| formula | symmetry | case | method | remark | result |
|---|---|---|---|---|---|
| Ge(111), with one H on each top Ge atom | - | etch step (*Ge)GeH3 → *GeH + GeH2(g) (GeH2 leaving; once the site has reacted with 2 H2), 1.25 nm² cell | HSE06-D3(BJ)//r2SCAN+rVV10 with a CCSD(T) cluster correction | r2SCAN+rVV10 missed its lab check on desorption; may include the relief of strain in an etched pit | reaction energy to separated products 1.86 eV |
| AlN(10$\bar{1}$0) passivated with one NH$_{2}$ group on every outermost Al and one H atom on every outermost N | - | band of the antisymmetric Al-N stretch of NH bonded to three Al (9 modes per cell), lateral cell size 0.9 nm² | rev-vdW-DF2 | - | average bond length for the stretching mode 1.896 Å |
| decomposition of chemisorbed or physisorbed Hf(NH$_{3}$)Br to surface-bound Hf(NH$_{3}$) and Br on Hf/N-terminated HfN(100) | - | - | harmonic transition-state theory on optB88-vdW//rev-vdW-DF2 | the same calculation in rev-vdW-DF2 missed its lab check on barriers | 200 °C forward rate constant, log10(k/s⁻¹) 7.1; 300 °C forward rate constant, log10(k/s⁻¹) 8.0; 400 °C forward rate constant, log10(k/s⁻¹) 8.6 |
| wurtzite zinc monoxide | P6$_{3}$mc | Ag–Na defect pair (Ag$_\text{Zn}$–Na$_\text{Zn}$), charge -1, spin 1/2, about Cs symmetry, nucleus: O with 3 Zn at 1.94 to 1.95 Å and 1 Ag at 2.26 Å, 2.26 Å from the atom with the most spin, mean of 2 alike | r2SCAN on HSE06 geometries | sensitive to the k-mesh | spin-up minus spin-down electron count in the atom's Voronoi cell 0.091 electrons |
| protolytic elimination of HBr from SiH$_{3}$Br + H$_{2}$ to form SiH$_{4}$ in the gas phase | - | - | ωB97M-V//ωB97X-D3(BJ) | - | ΔH$_{r}$(T = 298 K) 71.2 kJ mol⁻¹; Gibbs free energy of reaction at 100 °C and 1 bar 67.4 kJ mol⁻¹; Gibbs free energy of reaction at 200 °C and 1 bar 66.7 kJ mol⁻¹; Gibbs free energy of reaction at 300 °C and 1 bar 66.3 kJ mol⁻¹; Gibbs free energy of reaction at 400 °C and 1 bar 66.0 kJ mol⁻¹ |
| an extra Co atom in amorphous Sc2O3 | - | mean over cells' lowest sites | DD-PBE0 on r2SCAN geometries | not checked against measurements; a learned potential made the glass | trap level E$_{t}$ − E$_{v}$ (3+/2+) 1.96 eV; trap level E$_{t}$ − E$_{v}$ (2+/+) 3.69 eV; trap level E$_{t}$ − E$_{v}$ (+/0) 4.55 eV |
| BN | F-43m | Be on B's site next to C on B's site, charge 0, atom: N with 1 C at 1.46 Å, 2 B at 1.56 to 1.57 Å and 1 Be at 1.68 Å, 1.5 Å from the defect | r2SCAN meta-GGA | - | net Bader charge on N in the ground state -1.80 e; defect-induced change in the Bader charge on nitrogen 0.39 e |
| wurtzite-type AlN with gallium substituted on 8.33% and yttrium on 8.33% of the cation sites | - | zero stress, one Al$_{40}$Ga$_{4}$Y$_{4}$N$_{48}$ SQS supercell, coherent switching path through the planar layered-hexagonal structure | HSE06 on r2SCAN+rVV10 geometries | not checked against measurements | ferroelectric switching barrier 242.9 meV per formula unit |
| amorphous Ga2O3 | - | Ga atom (bonded to 4 O; 3.84 Å from the defect) at an O vacancy holding one H (charge -1; as H on metal; the missing O was bonded to 3 Ga; nearest metals Ga at 1.7 Å, Ga at 1.9 Å, Ga at 2.1 Å, Ga at 3.1 Å and Ga at 3.3 Å) | HSE06 on r2SCAN geometries | such values missed their lab check; a learned potential made the glass; metals trap two of the electrons; includes a lasting rearrangement of the glass | ⁷¹Ga QCC (C_Q) 23.5 MHz |
| Ru(CH$_{2}$CHCHCH$_{2}$)(CO)$_{3}$(ads) on CO-precovered Ru(0001) with a CO areal density of 7.5 × 10^14 cm⁻² | - | simulation cell of 1.59 nm² in the surface plane | RPBE//rev-vdW-DF2 | the same calculation in rev-vdW-DF2 missed its lab check on clean surfaces; a ligand is bound by another atom than usual; it binds differently on the clean surface | change in adsorption energy relative to the clean surface (positive = weaker binding) 2.39 eV |
| Ga_Hf near the a-HfO$_{2}$/a-InGa$_{3}$Zn$_{2}$O$_{8}$ interface | - | 5.8 Å from interface 2 in a-HfO$_{2}$, coordinated by 7 O | HSE06 hybrid DFT | one site in one model; shallow levels aren't counted; includes a wider rearrangement of the stack | thermodynamically stable charge state with E$_{F}$ at the valence band maximum of amorphous InGa$_{3}$Zn$_{2}$O$_{8}$ 1 e; q(E$_{F}$ = E$_{CBM}$), a-InGa$_{3}$Zn$_{2}$O$_{8}$ -1 e |
| amorphous In-Ga-Zn oxide (In:Ga:Zn = 10:1:1) | - | O atom (bonded to 3 In and 1 Zn at 2.13 to 2.27 Å), defect-free, quenched sample 6 | r2SCAN meta-GGA | such values missed their lab check; a learned potential made the glass | ¹⁷O NMR quadrupolar coupling parameter C_Q 2.79 MHz; η (EFG) 0.84 |